scandium aluminum selenide Sc2AlSe (R3m), at the lattice parameters of Sc2InSe | r2SCAN | density of states within about 0.2 eV of the Fermi energy 0.643 states/eV per atom | average v_F 3.081 10⁵ m/s
yttrium chromium silicide YCr2Si2 (I4/mmm), (001) in-plane biaxial strain of +2%, no out-of-plane cell relaxation | TM | density of states within about 0.2 eV of the Fermi energy 0.480 states/eV per atom | max. atomic spin moment m_s 2.450 Bohr magnetons | strain energy 10.50 meV per atom | mean in-plane stress σ_∥ (positive = tensile) 4.945 GPa
Cd-Ir-Au-In compound Cd4IrAuIn2 (P-6m2) | vdW-DF-cx | density of states within about 0.2 eV of the Fermi energy 0.255 states/eV per atom
Cu3Au-type PdCu3, uniaxial [110] strain of -1.5% | LDA (remark: doubtful: the k-mesh, or the interpolation on it, may be too coarse) | density of states within about 0.2 eV of the Fermi energy 0.381 states/eV per atom | average v_F 6.820 10⁵ m/s
Co-Cu-Al compound CoCu4Al5 (C2/m) | LDA | density of states within about 0.2 eV of the Fermi energy 0.332 states/eV per atom
Ti-Ru compound Ti5Ru3 (P4/mmm), under biaxial strain of +2.4% in the (100) plane | LDA | density of states within about 0.2 eV of the Fermi energy 0.778 states/eV per atom
magnesium tin telluride Mg2SnTe3 (P-3m1) | PBEsol | density of states within about 0.2 eV of the Fermi energy 0.045 states/eV per atom | VRH shear modulus G 26.99 GPa | VRH-averaged elastic modulus E 68.31 GPa | C11 81.65 GPa | C12 28.88 GPa | C13 34.36 GPa
Mg-Pd-In compound MgPd5In2 (I4/mmm) | HSE06 | density of states within about 0.2 eV of the Fermi energy 0.267 states/eV per atom
VSSe (Cm) | SOGGA | density of states within about 0.2 eV of the Fermi energy 0.559 states/eV per atom | spin polarisation in the vicinity of the Fermi level -29.71 % | max. atomic spin moment m_s 0.721 Bohr magnetons
zirconium titanium nitride Zr3Ti3N (P1), under 6 GPa | r2SCAN | density of states within about 0.2 eV of the Fermi energy 0.857 states/eV per atom
CoF3 (cobalt(III) fluoride) (Pm-3m) | r2SCAN | density of states within about 0.2 eV of the Fermi energy 0.708 states/eV per atom | average v_F 1.930 10⁵ m/s | spin polarisation in the vicinity of the Fermi level -97.51 % | max. atomic spin moment m_s 3.284 Bohr magnetons; vs experimental value: CoF3 (rhombohedral VF3 type, R-3c): ordered moment 4.4 μB (for Co, neutron diffraction)
Ni-Zn-Ga compound Ni3Zn3Ga2 (Pmmm) | r2SCAN+rVV10 | density of states within about 0.2 eV of the Fermi energy 0.426 states/eV per atom
Pd-Ni compound Pd5Ni4 (I4/mmm) | r2SCAN | density of states within about 0.2 eV of the Fermi energy 1.186 states/eV per atom | spin polarisation in the vicinity of the Fermi level -78.73 % | max. atomic spin moment m_s 0.952 Bohr magnetons
1T-niobium disulphide (P-3m1), uniaxial [1-100] strain of -1.2% | GFN1-xTB (tight binding) | density of states within about 0.2 eV of the Fermi energy 1.083 states/eV per atom | average v_F 2.161 10⁵ m/s | strain energy 0.555 meV per atom | uniaxial normal stress (compression negative) -1.160 GPa
Nb-Pt compound NbPt2 (Fd-3m), at the lattice parameters of NbNi2 | PBEsol | density of states within about 0.2 eV of the Fermi energy 0.750 states/eV per atom | VRH shear modulus G 321.8 GPa | VRH-averaged elastic modulus E 852.8 GPa | C11 1126 GPa | C12 655.8 GPa | C44 396.9 GPa
titanium niobium oxide TiNbO4 (I-4m2) | LDA | density of states within about 0.2 eV of the Fermi energy 0.772 states/eV per atom | spin polarisation in the vicinity of the Fermi level 41.67 % | max. atomic spin moment m_s 0.270 Bohr magnetons